1. the first transition state in the aqueous cleavage of the Si-H bond of Si-H at a corner of a ten-atom cage cut from silicon and capped with H, as on a (111) face (a cluster model of silicon) by NH2O⁻, 3 further explicit waters, etchant at 1 mol/L, associative path; at this point: Si-O forms: B3LYP-D4/C-PCM Si–H(leaving group) distance 1.489 Å, magnitude of the imaginary wavenumber 85 cm^-1, forming Si–O bond distance 2.495 Å, angle between the forming bond and the leaving-group bond 75 deg
2. the second transition state in the aqueous oxidation of the Si-H bond of Si(OSiH3)(SiH3)2-H (a cluster model of silicon's native oxide) by peracetic acid with HF, 3 further explicit waters, etchant at 1 mol/L, its parts already together, multistep oxidation; at this point: H-O forms, Si-H breaks, O-O breaks and 3 H transfers: B3LYP-D4/C-PCM Si–H(leaving group) distance 1.588 Å, magnitude of the imaginary wavenumber 471 cm^-1
3. intermediate in the aqueous cleavage of the Si-H bond of SiH(SiH3)(OH)-H (a cluster model of silicon) by water, 3 further explicit waters, in pure water, associative path; at this point: adduct: B3LYP-D4/C-PCM Si–H(leaving group) distance 1.566 Å
4. first intermediate in the aqueous cleavage of the Si-H bond of Si-H at a corner of a ten-atom cage cut from silicon and capped with H, as on a (111) face (a cluster model of silicon) by OH⁻ with N(CH3)4⁺, 3 further explicit waters, etchant at 1 mol/L, its parts already together, associative path; at this point: adduct: B3LYP-D4/C-PCM Si–H(leaving group) distance 1.489 Å, Si–O distance to the incoming group 1.782 Å, bond angle between the newly attached and departing groups 98 deg
5. the first transition state in the aqueous oxidation of the Si-H bond of SiH-H on an edge of a ten-atom cage cut from silicon and capped with H, as on a (100) face (a cluster model of silicon) by H2O2 with F⁻, 3 further explicit waters, etchant at 1 mol/L, its parts already together, multistep oxidation; at this point: Si-O forms and 2 H transfers: B3LYP-D4/C-PCM Si–H(leaving group) distance 1.486 Å, magnitude of the imaginary wavenumber 292 cm^-1, forming Si–O bond distance 2.226 Å, angle between the forming bond and the leaving-group bond 81 deg